Formula, Method, Remark, Distance to the nearest Si atom (at its lowest site) [Å], Height above the clean surface's outermost atom (at its lowest site) [Å], Bader charge (at its lowest site) [e], Magnitude of its Hirshfeld spin moment (at its lowest site) [μB]
"a single P adatom on bare NiSi(010), in the setting Pnma, whose b is the shortest axis", r²SCAN+rVV10, "probably depends on the cell's size; the thin slab distorts; the surface is metastable, as it has a lower form", 2.20, 1.27, -1.09, 0.00